the gas-phase ion-pair formation e⁻ + AsMe2(OSiMe3) → AsMe(OSiMe3)⁺ + CH3⁻ + e⁻ by CCSD(T)//ωB97X-D3(BJ) (remark: not checked against measurements) -> thermochemical threshold at 0 K 9.79 eV
monoclinic zirconium dioxide [P21/c], C-Nb pair (C_O–Nb_Zr), charge -1, on the O site with 4 Zr at 2.15 to 2.27 Å, atom: Nb with 1 C at 1.93 Å and 6 O at 2.03 to 2.28 Å, part of the defect by r2SCAN ΔSCF (remark: such values missed their lab check, which had only other elements) -> Nb 3d XPS chemical shift vs. Nb on the Zr site (q = +1) -2.19 eV, Nb 3d initial-state CLS vs. Nb_Zr (q = +1) -1.85 eV, final-state relaxation contribution to the Nb 3d BE shift (reference: Nb on the Zr sublattice at charge +1) -0.34 eV
(101) face of alpha-cristobalite SiO2 carrying 4.9 hydroxyls per square nanometre as single silanols, N atom (in C6H17N3Zr; bonded to 2 C and Zr; N-C 1.44 to 1.45 Å, N-Zr 2.04 Å; one of 2 alike) of the adsorbed product of the step O-Zr(NMe2)3* + H → O-Zr(NMe2)2(NMeCH2)* + H2 (earlier: Zr(NMe2)4 binds at O-H and loses NMe2 as HNMe2), coverage 0.61 per nm² by PBEsol ΔSCF on r2SCAN+rVV10 geometries (remark: its lab check passed, but had no case like this; the product may have lower forms) -> N 1s binding energy (referenced to the vacuum level of the adsorbate-free surface, calibrated to one measured line) 403.29 eV
amorphous In-Ga-Zn oxide (In:Ga:Zn = 2:1:2), O atom (bonded to 2 In, 1 Ga and 1 Zn at 2.06 to 2.17 Å), defect-free, quenched sample 7 by LAK on r2SCAN geometries (remark: such values missed their lab check; a learned potential made the glass) -> ¹⁷O quadrupolar coupling constant C_Q -2.88 MHz
alpha-Al2O3 [R-3c], Mg on Al's site next to Zn on Al's site, charge 0, spin 1, about C1 symmetry, nucleus: O with 3 Al at 1.86 to 1.95 Å and 1 Zn at 2.07 Å, 2.55 Å from the atom with the most spin by r2SCAN on HSE06 geometries (remark: in a test radical the isotropic part was over 25% off the all-electron value) -> isotropic hyperfine interaction with the oxygen-17 nucleus -16.0 MHz, A_dip(¹⁷O) (A∥ = A_iso + 2A_dip) -12.1 MHz
wurtzite AlN [P63mc], Co on Al's site, charge 0, spin 2, about Cs symmetry, nucleus: Co with 4 N at 1.93 to 1.96 Å, part of the defect and with the most spin by PBEsol on HSE06 geometries (remark: not a gapped ground state in this method) -> atomic spin population (Voronoi partitioning) 2.737 electrons
gas-phase abstraction SiH(N(CH3)2)3 + O → Si(N(CH3)2)3 + OH by PBE0-D3(BJ)//ωB97X-D3(BJ) -> H(products) − H(reactants) at 298 K -48.1 kJ mol⁻¹
initially bare cubic TaN(100), then modified (N replaced by 3 Cl: 1.3 per nm²), recoil ejection of Cl from the surface, kick along the outward normal to the Cl atom, which has 1 Cl-Ta bond to the surface and is outermost, 0.77 nm² cell at 0 K, one trajectory after a recoil of 4.697 eV by r2SCAN molecular dynamics (remark: the fragment may still share charge with the slab where its flight was stopped) -> change in potential energy ΔU at t = 10.39 fs 0.82 eV, change in potential energy ΔU at t = 23.03 fs 1.96 eV, change in potential energy ΔU at t = 38.27 fs 2.80 eV, change in potential energy ΔU at t = 55.11 fs 3.29 eV, change in potential energy ΔU at t = 71.95 fs 3.47 eV
Si–N bond scission by aqueous HF/H3PO4 in the SiN_x model cluster Si(NH2)F2-N(SiH3)2, 3 further explicit waters, etchant at 1 mol/L, its parts already together, associative path by ωB97M-V/SMD//B3LYP-D4 (remark: this method missed its lab check) -> ΔG of the reactant complex vs. separated reactants (25 °C) 27.4 kJ mol⁻¹, relative Gibbs energy of intermediate 1 (adduct, 25 °C, separated reactants = 0) -31.6 kJ mol⁻¹, Gibbs free energy of TS2 (Si–O bond formation) relative to the separated reactants at 25 °C -5.1 kJ mol⁻¹, relative Gibbs energy of intermediate 3 (adduct, 25 °C, separated reactants = 0) -69.9 kJ mol⁻¹, relative Gibbs energy of TS4 (Si-N bond breaking, 25 °C, separated reactants set to zero) -43.9 kJ mol⁻¹, ΔG(separated reactants → product complex) at 25 °C -68.1 kJ mol⁻¹
amorphous indium zinc oxide with an atomic In:Zn ratio of 1:2, O atom (bonded to 2 In and 2 Zn; 3.01 Å from the defect) at an O vacancy holding one H (charge +1; as H on metal; the missing O was bonded to 2 In and 2 Zn; nearest metals Zn at 1.9 Å, In at 2.0 Å, Zn at 2.3 Å, In at 2.4 Å and Zn at 3.3 Å) by HSE06 on r2SCAN geometries (remark: such values missed their lab check; a learned potential made the glass) -> ¹⁷O quadrupolar coupling constant C_Q 2.19 MHz
baddeleyite-type hafnia, C-Mg pair (C_O–Mg_Hf), charge +1, spin 1/2, on the O site with 3 Hf at a mean 2.08 Å, about C1 symmetry, nucleus: Mg with 6 O at 1.97 to 2.46 Å and 1 C at 2.16 Å, part of the defect, 2.16 Å from the atom with the most spin by HSE -> e²qQ/h for ²⁵Mg 10.7 MHz, asymmetry parameter η 0.42, atomic spin population (Voronoi partitioning) 0.049 electrons, s-orbital spin population in the atom's PAW sphere 0.006 electrons, p-orbital spin population in the atom's PAW sphere 0.008 electrons, d-orbital spin population in the atom's PAW sphere 0.006 electrons
cubic ruthenium aluminide [Pm-3m], Mo diffusing by the vacancy mechanism, starting from Mo on Ru's site and a vacancy of Ru, whose lowest pair has Mo moved to Al's site by PBEsol on r2SCAN geometries (remark: not checked against measurements; the host rearranges differently round the pair and the lone vacancy) -> impurity–vacancy binding energy (positive if attractive) 0.42 eV
an O dangling bond (backed by two Hf) near the interface of amorphous HfO2 on monolayer MoS2, 1.4 Å into the amorphous HfO2 from interface 2 by TASK (remark: one site in one model; one charge is only metastable; the same calculation in HSE06 missed its lab check) -> E_t − E_V (+1/0, ML MoS2) -0.37 eV
chd adsorbed on Rh(111) precovered with 9.9 F per nm², 1.01 nm² cell, chd: 1,3-cyclohexadiene by r2SCAN+rVV10//rev-vdW-DF2 (remark: the same calculation in rev-vdW-DF2 missed its lab check on clean surfaces; the slab's lower magnetic state isn't used) -> adsorption energy (negative values indicate binding) -2.89 eV, adsorption energy relative to that on the clean surface (positive = destabilized) -0.07 eV
Mo(110) (clean), band of the C-C stretch of CH bonded to two C and Mo (mixed with the bend of CH bonded to two C and two Mo; the 3rd highest in wavenumber of 3 such; one mode per cell) at the reacting site after the step C5H5* → C5H4* + H* (earlier: Cp is adsorbed alone), 1.1 nm² cell by GGA-PBEsol (remark: the product may have lower forms) -> avg. bond length (stretching bonds) 1.438 Å
orthorhombic hafnium disilicide [Cmcm], freestanding 0.83 nm thick membrane with (110) surface orientation, made, 14 atomic layers, both faces Si-terminated and cut 0.38 Å above the next Si layer by RPBE on rescaled r2SCAN geometries (remark: this method missed its lab check on elements' work functions) -> work function 4.92 eV